First-principles data

Task: estimate the ωB97X-D3(BJ) result for the product complex of the gas-phase ligand exchange WH2Cp2 + TiCl4 → WHCp2Cl + TiHCl3 (multiplicity = 1).
Answer: Ti-H internuclear distance for the bond formed in going from reactants to products 1.64 Å and MBO(Ti–H) for the bond formed during the reaction 0.90